First-principles data

crystal; symmetry; case; functional; remark; result
SiO2/Si(110); -; "O atom (bonded to 1 H at 1.00 Å and 2 Si at 1.74 Å; bonded to the added H; 2.6 Å into the amorphous SiO2 from the interface) at interstitial H (charge +1; 3.0 Å into the amorphous SiO2 from the interface) in a stack"; PBEsol ΔSCF on HSE06 geometries; "atoms' shifts narrowly missed their lab check; one small model of the interface"; "O 1s XPS peak shift toward higher binding energy from the average position inside the amorphous SiO2 before the defect is introduced 2.93 eV; initial-state component of the O 1s binding-energy shift, referenced to the average peak position inside the pristine a-SiO2 3.05 eV; final-state term in ΔE_B(O 1s), taking the interior mean of the defect-free amorphous SiO2 as zero -0.12 eV"
amorphous InGaZnO4 with a low mass density of 5.53 g cm⁻³; -; "O atom (neighbours Zn at 1.93 Å (which has 4 O), Zn at 1.97 Å (4 O), Zn at 2.00 Å (4 O), Zn at 2.01 Å (5 O); 3.9 Å from the defect) at an O vacancy holding one H (charge -1; as H on metal; the missing O was bonded to 1 In, 2 Ga and 1 Zn; nearest metals Ga at 1.8 Å, In at 2.5 Å, Ga at 2.5 Å, Zn at 2.7 Å and Zn at 2.9 Å)"; r2SCAN ΔSCF; "not checked against measurements; a learned potential made the glass; it may ionize in a larger cell; metals trap two of the electrons, and in HSE06 such forms are almost never as stable as charge +1; includes a lasting rearrangement of the glass; without the cell's charged background, about 0.2 eV higher per unit of positive charge"; O 1s core-level shift (CLS) from the mean O binding energy in the pristine film -0.46 eV
amorphous InGaZnO_x (In/Ga/Zn molar ratio 5/1/6); -; O atom (neighbours Zn at 1.91 Å (which has 4 O), In at 2.06 Å (5 O), In at 2.20 Å (6 O), Zn at 2.26 Å (5 O)), defect-free, quenched sample 2; HSE06 ΔSCF on r2SCAN geometries; "not checked against measurements; a learned potential made the glass"; O 1s core-level shift (CLS) from the mean O binding energy in the pristine film -0.29 eV
uncovered (111) face of iridium; -; O atom (bonded to 3 Ir of the surface) of reacted N2O (split into N2 (on Ir) and O (on Ir)), coverage 0.98 per nm²; RPBE ΔSCF on r2SCAN+rVV10 geometries; "not checked against measurements; other products may be lower"; BE(O 1s) + Φ(adsorbate-free surface) − BE(O 1s, O bonded to N in N2O gas) -6.01 eV
monoclinic HfO2; -; Zr–O defect pair (Zr_Hf–O_i), charge 0, on the O site with 3 Hf at 2.04 to 2.14 Å, atom: O with 1 O at 1.49 Å, 1 Zr at 2.19 Å and 2 Hf at 2.27 to 2.43 Å, part of the defect; PBEsol ΔSCF on r2SCAN geometries; such values missed their lab check; ΔE_B(O 1s) relative to the perfect-crystal O site average 2.10 eV
HfZrO4; Pc; Sb on Hf's site, polar orthorhombic phase, Hf and Zr in alternate (001) planes, charge +1, atom: O with 1 Sb at 1.96 Å, 1 Hf at 2.22 Å and 1 Zr at 2.27 Å, 2.0 Å from the defect; HSE06 ΔSCF on r2SCAN geometries; such values missed their lab check; "ΔE_B(O 1s) relative to the same site in the perfect lattice 0.76 eV; ΔE_B(O 1s) relative to the perfect-crystal O site average 0.52 eV"
Ru(0001), with a quarter layer of O in hcp hollows (2×2); -; "O atom (bonded to C, and to Ru of the surface; one of 2 alike) of intact adsorbed RuCpEt(CO)2, coverage 0.99 per nm²"; r2SCAN ΔSCF on r2SCAN+rVV10 geometries; "not checked against measurements; at best metastable, as a reacted form is lower"; "core-level O 1s binding-energy shift (relative to O bonded to C in gaseous RuCpEt(CO)2, after adding the adsorbate-free surface's work function) -2.46 eV; initial-state part of the O 1s shift (relative to O bonded to C in gaseous RuCpEt(CO)2, after adding the adsorbate-free surface's work function) 0.53 eV; final-state (screening) part of the O 1s shift (relative to O bonded to C in gaseous RuCpEt(CO)2, after adding the adsorbate-free surface's work function) -2.99 eV"
Al2O3 on (0001) GaN; -; "O atom (bonded to 3 Al at 1.71 to 1.93 Å; 3.0 Å from the defect's centre; 2.9 Å into the amorphous Al2O3 from the interface at the N face (000-1) of GaN) at interstitial H (charge -1; 5.0 Å into the amorphous Al2O3 from the interface at the N face (000-1) of GaN) in a stack"; r2SCAN ΔSCF on HSE06 geometries; "atoms' shifts narrowly missed their lab check; one small model of the interface; the glass has partly ordered"; O 1s XPS peak shift toward higher binding energy from the average position inside the amorphous Al2O3 before the defect is introduced -0.23 eV
rhombohedral LaAlO3; R-3c; Si-on-Al substitution (Si_Al), charge +1, atom: O with 1 Si at 1.81 Å, 1 Al at 2.00 Å and 4 La at 2.54 to 2.86 Å, 1.8 Å from the defect; HSE06 ΔSCF on r2SCAN geometries; such values missed their lab check; O 1s core-electron binding energy shift (ΔCEBE) relative to the pristine lattice 0.48 eV
bilayer of a-ZrO2 on top of a-Al2O3; -; "O atom (bonded to 1 Al at 1.86 Å and 2 Zr at 2.05 to 2.13 Å; 2.9 Å from the defect's centre; 1.6 Å into the amorphous ZrO2 from the interface) at an O vacancy (charge +1; spin moment 1 μB; 3.1 Å into the amorphous ZrO2 from the interface) in a stack"; HSE06 ΔSCF; "atoms' shifts narrowly missed their lab check; one small model of the interface; the mean of any spin-split line; includes a wider rearrangement of the stack"; O 1s binding energy shift with respect to the same atom without the defect 0.53 eV
beta-Ga2O3; -; In–vacancy defect pair (In_Ga–Vac_O), charge 0, on the O site with 3 Ga at 1.84 to 1.94 Å and the Ga site with 4 O at 1.84 to 1.87 Å, atom: O with 2 Ga at 1.90 to 1.91 Å and 1 In at 2.08 Å, 2.1 Å from the defect; HSE06 ΔSCF on r2SCAN geometries; such values missed their lab check; "ΔE_B(O 1s) relative to the same site in the perfect lattice -0.72 eV; ΔE_B(O 1s) relative to the perfect-crystal O site average -0.95 eV"
m-HfO2(010) with TiN(001) top and bottom electrodes and 3.7 additional O atoms per nm²; -; "O atom (bonded to 4 Hf at 2.09 to 2.50 Å; 4.6 Å into the monoclinic HfO2(010) from the electrode's outer plane) in a stack"; PBEsol ΔSCF on r2SCAN geometries; "atoms' shifts narrowly missed their lab check; one small model of the interface; the shift's zero is unsure by a few tenths of an eV"; "ΔE_B(O 1s) relative to the m-HfO2(010) average taken 3–5.5 Å from the metal electrode 0.06 eV; initial-state O 1s CLS vs. the mean line in m-HfO2(010) 3–5.5 Å from the metal 0.04 eV; final-state relaxation contribution to the O 1s XPS chemical shift from the average peak position 3 to 5.5 Å away from the metal in monoclinic HfO2(010) 0.02 eV"
amorphous InGaZnO_x (In/Ga/Zn molar ratio 4/2/3); -; "O atom (neighbours Zn at 1.89 Å (which has 4 O), In at 2.07 Å (4 O), In at 2.15 Å (6 O); 2.56 Å from the defect) at interstitial H (charge -1; as H on metal; nearest metals In at 1.8 Å, In at 2.0 Å, Ga at 2.8 Å, Zn at 3.3 Å and Zn at 3.4 Å)"; HSE06 ΔSCF on r2SCAN geometries; "not checked against measurements; a learned potential made the glass; usually not the lowest form at this charge; includes a lasting rearrangement of the glass; without the cell's charged background, about 0.2 eV higher per unit of positive charge"; O 1s core-level shift (CLS) from the mean O binding energy in the pristine film -0.44 eV
bilayer of a-ZrO2 on top of a-SiO2; -; "O atom (bonded to 4 Zr at 2.14 to 2.34 Å; 2.2 Å into the amorphous ZrO2 from the interface) in a stack"; HSE06 ΔSCF; "atoms' shifts narrowly missed their lab check; one small model of the interface"; O 1s CLS vs. mean BE inside a-ZrO2 -0.05 eV
uncovered (110) face of tungsten; -; O atom (bonded to H and C, and to W of the surface) of intact adsorbed acetic acid, coverage 0.88 per nm²; RPBE ΔSCF on r2SCAN+rVV10 geometries; "not checked against measurements; at best metastable, as a reacted form is lower"; XPS chemical shift of O 1s vs. O bonded to H and C in the free AcOH molecule, corrected by adding the adsorbate-free surface's work function -1.99 eV
amorphous InGaZnO_x (In/Ga/Zn molar ratio 1/3/2); -; O atom (neighbours Ga at 1.87 Å (which has 4 O), Ga at 1.87 Å (4 O), Ga at 1.88 Å (4 O)), defect-free, quenched sample 4; HSE06 ΔSCF on r2SCAN geometries; "not checked against measurements; a learned potential made the glass"; O 1s core-level shift (CLS) from the mean O binding energy in the pristine film 0.79 eV
α-Al2O3; -; La-on-Al substitution (La_Al), charge 0, atom: O with 4 Al at 1.88 to 2.09 Å and 1 La at 2.85 Å, 2.9 Å from the defect; PBEsol ΔSCF on r2SCAN geometries; such values missed their lab check; O 1s core-electron binding energy shift (ΔCEBE) relative to the pristine lattice 0.09 eV
a-Al2O3 on monolayer MoS2; -; "O atom (bonded to 4 Al at 1.83 to 2.14 Å; 4.3 Å into the amorphous Al2O3 from the interface) in a stack"; HSE06 ΔSCF on HSE06+D3(BJ) geometries; "atoms' shifts narrowly missed their lab check; one small model of the interface"; O 1s CLS vs. mean BE inside a-Al2O3 0.07 eV
amorphous InGaZnO_x (In/Ga/Zn molar ratio 2/2/1); -; "O atom (neighbours Ga at 1.78 Å (which has 4 O), In at 2.06 Å (5 O); 2.62 Å from the defect) at interstitial H (charge -1; as H on metal; nearest metals In at 1.8 Å, In at 1.9 Å, Ga at 2.7 Å, Ga at 3.2 Å and In at 3.4 Å)"; HSE06 ΔSCF on r2SCAN geometries; "not checked against measurements; a learned potential made the glass; usually not the lowest form at this charge; without the cell's charged background, about 0.2 eV higher per unit of positive charge"; O 1s core-level shift (CLS) from the mean O binding energy in the pristine film -0.84 eV
Pt(111)/a-HfO2/Pt(111); -; "O atom (bonded to 4 Hf at 2.07 to 2.37 Å; 3.1 Å into the amorphous HfO2 from the electrode's outer plane) in a stack"; r2SCAN ΔSCF; "atoms' shifts narrowly missed their lab check; one small model of the interface; the stack has a lower, rebuilt form; the shift's zero is unsure by a few tenths of an eV"; core-level shift (CLS) of O 1s from its mean binding energy in amorphous HfO2 between 3 and 5.5 Å from the metal 0.18 eV
Hf0.5Zr0.5O2/SiO2 on Si(001); -; "O atom (bonded to 1 Zr at 2.08 Å and 2 Hf at 2.12 to 2.16 Å; 4.4 Å into the amorphous Hf0.5Zr0.5O2 from the SiO2/Hf0.5Zr0.5O2 interface nearest the channel's upper face) in a stack"; HSE06 ΔSCF; "atoms' shifts narrowly missed their lab check; one small model of the interface; includes this model's interface dipole"; shift in oxygen 1s binding energy from the average for atoms inside the amorphous SiO2 layer atop the channel -1.73 eV
dielectric stack of HfO2 on nitrided SiO2 on the (001) surface of silicon; -; "O atom (bonded to 1 Si at 1.62 Å and 2 Hf at 2.11 to 2.31 Å; 0.2 Å into the amorphous SiO2 from the SiO2/HfO2 interface nearest the channel's lower face) in a stack"; HSE06 ΔSCF; "atoms' shifts narrowly missed their lab check; one small model of the interface"; shift in oxygen 1s binding energy from the average for atoms inside the amorphous SiO2 layer atop the channel -0.26 eV
α-cristobalite SiO2 (101) with a trimethylsiloxy grafting density of 2.4 nm⁻² and a surface OH density of 2.4 nm⁻²; -; "O atom (in O3; bonded to O, and to Si of the surface) of reacted O3 (turned into CH3O3 (with CH3 from the slab, on Si)), coverage 0.61 per nm²"; r2SCAN ΔSCF on r2SCAN+rVV10 geometries; "not checked against measurements; one of several forms of this termination; other products may be lower; less sure, as electrons probably drifted into a level that the hole pulls down"; "O 1s XPS chemical shift referenced to the O-bonded O atom of gas-phase O3 -4.07 eV; final-state effect on the oxygen 1s core-level shift from oxygen bonded to another O atom in an isolated O3 molecule -1.86 eV"
amorphous ternary oxide containing indium and gallium in a mole ratio of 3 to 1; -; hydroxyl's O at interstitial H (charge +1); HSE06 ΔSCF on r2SCAN geometries; "a learned potential made the glass; without the cell's charged background, about 0.2 eV higher per unit of positive charge; some sites aren't minima in HSE06; some sites include a lasting rearrangement of the glass"; "O 1s BE shift vs. the defect-free film's O mean (average of 16 sites) 1.59 eV; O 1s BE shift vs. the defect-free film's O mean (lowest of 16 sites) 1.03 eV; ΔBE(O 1s) relative to the O mean in the defect-free film (max of 16 sites) 2.22 eV; O 1s core-level shift (CLS) from the mean O 1s binding energy of the defect-free film, averaged over the 4 sites with 2 In and 1 Ga nearest neighbours 1.63 eV; O 1s ⟨ΔE_b⟩ over the 9 sites with bonds to 3 In (zero at the mean O binding energy of the film without defects) 1.52 eV"
bare Ge(100) in the p(2×2) buckled-dimer reconstruction; -; O atom (bonded to 3 Ge of the surface) of reacted O3 (split into O (on Ge) and O2 (on Ge)), coverage 0.78 per nm²; PBEsol ΔSCF on r2SCAN+rVV10 geometries; "not checked against measurements; other products may be lower"; O 1s XPS chemical shift referenced to the O-bonded O atom of gas-phase O3 -5.98 eV
amorphous InGaZnO_x (In/Ga/Zn molar ratio 4/1/1); -; "O atom (of a hydroxyl; neighbours In at 2.11 Å (which has 5 O), Zn at 2.12 Å (4 O), Zn at 2.42 Å (5 O); H at 0.985 Å; 0.99 Å from the defect) at interstitial H (charge -1; as a hydroxyl; nearest metals Zn at 2.3 Å, Ga at 2.5 Å, In at 2.5 Å, Zn at 2.7 Å and Ga at 2.8 Å)"; r2SCAN ΔSCF; "a learned potential made the glass; it may ionize in a larger cell; metals trap two of the electrons, and in HSE06 such forms are almost never as stable as charge +1; without the cell's charged background, about 0.2 eV higher per unit of positive charge"; O 1s core-level shift (CLS) from the mean O binding energy in the pristine film 0.79 eV
uncovered (111) face of copper; -; O atom (bonded to N) of intact adsorbed NO, coverage 1.14 per nm²; RPBE ΔSCF on r2SCAN+rVV10 geometries; not checked against measurements; ΔBE(O 1s) vs. O bonded to 2 H in gas-phase H2O, after adding the work function Φ of the adsorbate-free surface -4.68 eV
amorphous ternary oxide containing indium and zinc in a mole ratio of 1 to 3; -; O atom (neighbours Zn at 1.94 Å (which has 5 O), Zn at 1.99 Å (4 O), Zn at 2.00 Å (4 O), Zn at 2.01 Å (4 O)), defect-free, quenched sample 3; HSE06 ΔSCF on r2SCAN geometries; "not checked against measurements; a learned potential made the glass"; O 1s core-level shift (CLS) from the mean O binding energy in the pristine film 0.39 eV
amorphous ternary oxide containing gallium and zinc in a mole ratio of 1 to 1; -; "O atom (neighbours Ga at 1.85 Å (which has 4 O), Ga at 1.87 Å (4 O), Zn at 2.00 Å (3 O), Zn at 2.43 Å (4 O); 3.48 Å from the defect) at an O vacancy (charge 0; the missing O was bonded to 2 Ga and 1 Zn; nearest metals Ga at 1.4 Å, Zn at 1.8 Å, Ga at 2.1 Å, Ga at 3.3 Å and Zn at 3.3 Å)"; LAK ΔSCF on r2SCAN geometries; "not checked against measurements; a learned potential made the glass"; O 1s core-level shift (CLS) from the mean O binding energy in the pristine film 0.22 eV
Al2O3 on (110) In0.5Ga0.5As; -; "O atom (bonded to 3 Al at 1.71 to 1.85 Å; 5.3 Å into the amorphous Al2O3 from the interface) in a stack"; r2SCAN ΔSCF on HSE06 geometries; "atoms' shifts narrowly missed their lab check; one small model of the interface; the alloy is an ordered stand-in"; O 1s CLS vs. mean BE inside a-Al2O3 -0.06 eV
diamond cubic Si; Fd-3m; O on Si's site, charge 0, atom: O with 2 Si at 1.69 Å, part of the defect; HSE06 ΔSCF on r2SCAN geometries; "such values missed their lab check; one k-point can split like atoms by about 0.3 eV"; O 1s core-level binding energy shift relative to interstitial O in charge state 0 0.22 eV
amorphous In-Ga-Zn oxide (In:Ga:Zn = 3:1:1); -; "O atom (of a hydroxyl; neighbours Zn at 2.01 Å (which has 4 O), In at 2.13 Å (6 O), In at 2.63 Å (5 O); H at 0.973 Å; 0.97 Å from the defect) at interstitial H (charge -1; as a hydroxyl; nearest metals In at 2.5 Å, Zn at 2.7 Å, In at 2.7 Å, In at 2.8 Å and In at 3.1 Å)"; LAK ΔSCF on r2SCAN geometries; "a learned potential made the glass; it may ionize in a larger cell; metals trap two of the electrons, and in HSE06 such forms are almost never as stable as charge +1; includes a lasting rearrangement of the glass; without the cell's charged background, about 0.2 eV higher per unit of positive charge"; O 1s core-level shift (CLS) from the mean O binding energy in the pristine film 0.88 eV